Computed values

gaseous RuCl2Br⁺, triplet, cation of: bromodichlororuthenium | ωB97X-D3(BJ) (remark: a ground state's spin is unsure) | Ru(center)–Cl(ligand) distance 2.091 angstrom | d(Ru–Br) 2.219 angstrom | angle Br-Ru-Cl 119 deg | Cl–Ru–Cl angle 123 deg
product complex in the Ru(SiH3)Cl(CO)3 + SiH3Cl silylation channel of the gas-phase RuCl2(CO)3 + Si2H6 reaction, singlet state | ωB97X-D3(BJ) | scissile Ru–Cl bond distance 3.85 angstrom | Ru-Cl Mayer bond order (bond broken by the reaction) 0.00 | scissile Si–Si bond distance 5.17 angstrom | MBO of the breaking Si–Si bond 0.03 | ruthenium–silicon distance for the bond that the reaction forms 2.39 angstrom | Mayer bond order of the Ru–Si bond formed in the reaction 0.84
gaseous RuCl3⁺, triplet, cation of: ruthenium trichloride | ωB97X-D3(BJ) | Ru(center)–Cl(ligand) distance 2.088 angstrom | Cl–Ru–Cl angle 120 deg
gas-phase ligand exchange Ru(C2H5)Cp(CO)2 + AlCl3 → RuCpCl(CO)2 + Al(C2H5)Cl2 | ωB97X-D3(BJ) | length of the newly formed Ru–Cl bond in the first product 2.37 angstrom | Mayer bond order of the new Ru-Cl bond in the first product 0.89 | Ru Hirshfeld charge (first product) 0.33 e | length of the newly formed Al–C bond in the second product 1.93 angstrom | MBO of the newly formed Al–C bond in product 2 1.09 | Al Hirshfeld charge (product 2) 0.55 e
reaction RuCl4(g) + SiH3N(CH3)2(g) → Ru(N(CH3)2)Cl3(g) + SiH3Cl(g) (ligand exchange) | ωB97X-D3(BJ) (remark: a ground state's spin is unsure) | length of the reacting Ru–Cl bond in the first reactant 2.16 angstrom | Mayer's bond order for the reacting ruthenium-chlorine bond in the first-listed reactant 1.10 | Hirshfeld charge of Ru in the first reactant 0.51 e
gaseous RuCl(NH2)⁻, quartet, anion of: amidochlororuthenium | ωB97X-D3(BJ) | d(Ru–Cl) 2.333 angstrom | d(Ru–N) 2.012 angstrom | angle Cl-Ru-N 179 deg
gaseous RuCl2⁺, quartet, cation of: ruthenium dichloride | ωB97X-D3(BJ) | Ru(center)–Cl(ligand) distance 2.107 angstrom | Cl–Ru–Cl angle 109 deg